LDA on r2SCAN+rVV10 geometries gives an m-Hf0.5Zr0.5O2 (001) slab in vacuum (P21/c, 6 cation layers) (alternating Hf and Zr planes, 2 O replaced by NH per 27 Å² cell on each surface) (remark: not checked against measurements) a specific surface energy (mean of both faces, relative to the crystal and free NH3 and H2O at 0 K) of 3.0 J m⁻², an E − E_ref (ref.: bulk monoclinic P21/c with isolated NH3 and H2O at 0 K) of 828.2 meV per cation, an E_rel of the parent crystal (reference: bulk monoclinic P21/c) of 0.3 meV per cation and a formation energy per NH replacing one O of the pristine slab, using NH3 and producing H2O (negative if favorable) of 0.902 eV.